Simulation summary

CsH₂PO₂ in Pnma, no. 62 was studied in QSGW, where its least direct gap by QSGW equals 10.53 eV.
Within QSGW, PtS₂ in P-3m1, no. 164 is found to have a least direct gap by QSGW of 1.33 eV.
Within QSGW, Ga₄SnSb₂Te in I-42m, no. 121 is found to have a least direct gap by QSGW of 0.81 eV.
SrAu₂GeSe₄ in I222, no. 23 was studied in QSGW, where its least direct gap by QSGW equals 2.35 eV.
Within QSGW, wolframite InTaO₄ is found to have a least direct gap by QSGW of 7.08 eV.